Calculated properties

Within rVV10, Xe (#225) is found to have a volume of 54.1 A^3/atom.